IrNi2Cu (Pmmm), (110)-oriented surface, slab thickness = 6.3 Å by DFT-PBEsol => average DOS within approximately ±0.2 eV of the Fermi level 1.643 states/eV per atom
PtNi2 (P21/m) by MEAM (force field) => volume 12.5 Å^3/atom